[TM] dipalladium silicide(100) in P4/nmm, thickness t = 7.4 Å: E_vac − EF = 4.53 eV [measured: Pd2Si (P-62m): work function 5.1 eV (approximate mid-value of reported values)]
[r2SCAN+rVV10] full-Heusler SnNi2Hf(110) in Fm-3m, thickness t = 4.4 Å: density of states N(E) averaged over approximately EF ± 0.2 eV = 0.727 states/eV per atom
[LDA] InNH5OF4 in P-1, neutral F vacancy (site 3 of 4), 24-atom cell, from the pure elements: E_f = 5.29 eV
[MACE-MPA-0 (machine-learned potential)] AlV8 in I4/mmm: C44 = 38.09 GPa, Voigt-Reuss-Hill Poisson ratio ν_VRH = 0.369, isotropic aggregate VP = 6.032 km s⁻¹, transverse acoustic velocity vT in polycrystalline form = 2.750 km s⁻¹, Debye characteristic temperature from elastic data = 387.2 K
[PBEsol] Ga3Co2Mn(110) in P4/mmm, thickness t = 5.9 Å: E_vac − EF = 4.77 eV
[r2SCAN+D3(BJ)] SnRhZrLi in F-43m, neutral missing rhodium atom, relative to the pure elements, supercell of 32 atoms: E_f = 3.95 eV
[HSE06] ZnHg2MgTe4 in R3m: heat of formation = -0.54 eV per atom
[PBEsol+SOC] Al2NdGe2 in P-3m1: magnetic moment = 0.72 Bohr magnetons per atom